When the reaction RuCp2* → Ru(Cp)* + (Cp)* on Ru(10-15) precovered with 8.9 CO per nm² (lateral cell area: 1.69 nm²) is calculated with harmonic transition-state theory on rev-vdW-DF2 (remark: this method missed its lab check on clean surfaces' barriers; the saddle has no imaginary mode on a rigid slab; any barrier to entering the layer is left out; may be too fast, as any rise to the separated fragments isn't counted), the log₁₀ of the reaction probability per gas-surface collision at 300 °C, without blocking by the layer is -0.2. When the reaction Ir(MeCp)(cod)* → Ir(cyclo[CCH2CH2CHCHCH2CH2CH])(MeCp)* + H* on Ir(211) precovered with 1.1 (MeCp) per nm² (1.82 nm² cell, cod: 1,5-cyclooctadiene) is calculated with harmonic transition-state theory on RPBE//rev-vdW-DF2 (remark: may be too fast, as any rise to the separated fragments isn't counted), the log₁₀ of the reaction probability per gas-surface collision at 300 °C, without blocking by the layer is -7.9.